Computed values

substitutional Cl on Ru sites at the RuAl(110)/TiN(111) interface (Ti-terminated TiN) (most stable solute position, Γ = 1/1.64 atoms/nm², 13:21 interface supercell, twisted by 11.3°, TiN lattice strained 1.7% and -1.2%) was studied in r2SCAN (remark: an idealized interface, with no sites tried inside the TiN), where its solute-to-nearest-Ti distance for the Cl solute equals 2.39 Å, its solute-to-nearest-Ru distance for the Cl solute equals 2.56 Å, its solute-to-nearest-Al distance for the Cl solute equals 2.59 Å, its solute-to-nearest-N distance for the Cl solute equals 3.23 Å, its Bader charge on the Cl solute atom equals -1.02 e and its Hirshfeld magnetic moment of the Cl solute equals 0.00 Bohr magnetons.